{"formula": "Li2MgHfZrN4", "sg": "P21/m", "xc": "DFT-r2SCAN", "V/N [Å^3/atom]": 10.6}
{"formula": "NaCu2AsS4", "sg": "I-42m", "xc": "HSE06+D3", "V/N [Å^3/atom]": 19.3}
{"formula": "Na2Si7As6", "sg": "C2/m", "xc": "r²SCAN+rVV10", "V/N [Å^3/atom]": 23.2}
{"formula": "La8Mo7O24", "sg": "P-1", "xc": "r²SCAN+U", "V/N [Å^3/atom]": 13.7}
{"formula": "NaLi2Ni2O4", "sg": "C2/m", "xc": "DFT-r2SCAN", "V/N [Å^3/atom]": 10.3}
{"formula": "Cu2NiO4", "sg": "C2/c", "xc": "r²SCAN+U", "V/N [Å^3/atom]": 9.7}
{"formula": "La2W3O12", "sg": "C2/c", "xc": "DFT-r2SCAN", "V/N [Å^3/atom]": 15.2}
{"formula": "PdMo13S26", "sg": "P-3", "xc": "HSE06+D3", "V/N [Å^3/atom]": 17.0}